Simulation summary

Task: estimate the r²SCAN result for monoclinic ordered Sr₀.₅Ca₁.₅Ge₃ in Pm, No. 6.
Answer: density of states within about 0.2 eV of the Fermi level 0.186 states/eV per atom

Task: estimate the r²SCAN result for orthorhombic Al₂C₂Ta in Immm, No. 71 (at a pressure of 4.5 GPa).
Answer: density of states within about 0.2 eV of the Fermi level 0.335 states/eV per atom

Q: What does GAM give for tetragonal Al₂Cu₄Y in I4/mmm, No. 139?
A: The density of states within about 0.2 eV of the Fermi level is 0.375 states/eV per atom.

Q: What does PBEsol give for orthorhombic Sc₂SeSi in Cmcm, No. 63?
A: The density of states within about 0.2 eV of the Fermi level is 0.475 states/eV per atom.

Task: estimate the LDA result for trigonal Ir₃MnSc₂ in P3̄m1, No. 164.
Answer: density of states within about 0.2 eV of the Fermi level 0.434 states/eV per atom, spin polarisation near the Fermi level 62.21 % and largest spin moment on one atom 3.491 μB

Q: What does r2SCAN-L give for tetragonal Al₂Nb₃ in P4/mbm, No. 127 (at a pressure of 20 GPa)?
A: The density of states within about 0.2 eV of the Fermi level is 0.367 states/eV per atom.

Task: estimate the PBEsol result for rhombohedral Cl₆In₂KTi in R3, No. 146 (ε_[11̄00] = -2%, uniaxial).
Answer: density of states within about 0.2 eV of the Fermi level 0.696 states/eV per atom, spin polarisation near the Fermi level 100 % and largest spin moment on one atom 0.870 μB

Q: What does r²SCAN give for hexagonal strontium digallide in P6/mmm, No. 191?
A: The density of states within about 0.2 eV of the Fermi level is 0.384 states/eV per atom, the mean Fermi velocity is 6.081 10⁵ m/s, the shear modulus (Hill average) is 37.51 GPa, the Young's modulus (Hill average) is 89.53 GPa, the elastic constant C11 is 119.6 GPa and the elastic constant C12 is 27.61 GPa.

Task: estimate the optB88-vdW result for hexagonal AuInO₂ in P6₃/mmc, No. 194.
Answer: density of states within about 0.2 eV of the Fermi level 0.215 states/eV per atom

Task: estimate the r²SCAN result for hexagonal Al₃Pt in P6₃/mmc, No. 194 (remark: doubtful).
Answer: density of states within about 0.2 eV of the Fermi level 0.376 states/eV per atom

Q: What does vdW-DF-cx give for rhombohedral AlIn₄NSb₄ in R3m, No. 160?
A: The density of states within about 0.2 eV of the Fermi level is 0.187 states/eV per atom.

Task: estimate the HSE06+D3(BJ) result for trigonal Ge₃S₄Te₂ in P3m1, No. 156 (+1% isotropic strain within the (0001) plane).
Answer: density of states within about 0.2 eV of the Fermi level 0.400 states/eV per atom

Task: estimate the MS-PBEl result for Hg3AlSn4 in Cmmm (remark: doubtful).
Answer: density of states within about 0.2 eV of the Fermi level 0.465 states/eV per atom

Task: estimate the LDA result for Ag3InSn2 in P6/mmm.
Answer: density of states within about 0.2 eV of the Fermi level 0.350 states/eV per atom

Q: What does r²SCAN give for A15 Fe in Pm-3n?
A: The density of states within about 0.2 eV of the Fermi level is 0.760 states/eV per atom, the spin polarisation near the Fermi level is -69.71 % and the largest spin moment on one atom is 2.768 μB.
In experiments on Fe (fcc, Fm-3m), the ordered moment is 0.7 μB (for Fe, metastable fcc phase).

Task: estimate the BEEF-vdW result for tetragonal AuInSn₄ in I4̄m2, No. 119.
Answer: density of states within about 0.2 eV of the Fermi level 0.602 states/eV per atom